First-principles data

Cu₂GaInNi₂Ti₂ (No. 115)
functional: r²SCAN
indium 5s occupation number per atom: 1.2
occupied In 5s band center relative to the Fermi level: -6.89 eV
indium 5p occupation number per atom: 2.9
occupied In 5p band center relative to the Fermi level: -3.34 eV
gallium 4s occupation number per atom: 1.2
occupied Ga 4s band center relative to the Fermi level: -7.53 eV

As₃La₂PdPt₄ (No. 115)
functional: r²SCAN
lanthanum 5d occupation number per atom: 2.1
occupied La 5d band center relative to the Fermi level: -2.96 eV
lanthanum 4f occupation number per atom: 0.2
occupied La 4f band center relative to the Fermi level: -2.08 eV
palladium 4d occupation number per atom: 9.3
occupied Pd 4d band center relative to the Fermi level: -2.67 eV